Computed values

1. I-42d ZnSnAs2(100) on F-43m GaAs(100), fit 2: r2SCAN+rVV10 with dielectric-dependent hybrid r2SCAN band edges (remark: not checked against measurements) valence band step from the substrate to the film 0.14 eV, conduction band step from the substrate to the film -0.58 eV
2. trigonal SrZn2P2(0001)/orthorhombic RuGa2(001) heterostructure: r2SCAN+rVV10 with HSE06 band edges valence band step from the substrate to the film -0.93 eV, conduction band step from the substrate to the film -0.08 eV
3. tetragonal AlInAs2(112) [zincblende (110)]/tetragonal AlGaAs2(112) [zincblende (110)] heterostructure, fit 2: r2SCAN+rVV10 with HSE06 band edges (remark: not checked against measurements) valence band step from the substrate to the film 0.13 eV, conduction band step from the substrate to the film -0.23 eV
4. C2/m As2Te3(001) on Fm-3m MgSe(100): r2SCAN+rVV10 with HSE06 band edges valence band step from the substrate to the film 0.58 eV, conduction band step from the substrate to the film -1.29 eV
5. cubic SrS(100)/orthorhombic PdSe2(001) heterostructure: r2SCAN+rVV10 with HSE06 band edges valence band step from the substrate to the film -0.30 eV
6. Fm-3m NiO(100) on I-42d MgGeP2(001): r2SCAN+rVV10 with HSE06 band edges valence band step from the substrate to the film -1.05 eV, conduction band step from the substrate to the film 1.50 eV
7. orthorhombic Ag2BaSnSe4(001)/orthorhombic MgSiN2(010) heterostructure: r2SCAN+rVV10 with HSE06 band edges valence band step from the substrate to the film 1.67 eV, conduction band step from the substrate to the film -3.04 eV
8. orthorhombic BaZnF4(010)/trigonal CuScS2(11-20) heterostructure: r2SCAN+rVV10 with HSE06 band edges valence band step from the substrate to the film -5.08 eV, conduction band step from the substrate to the film 0.23 eV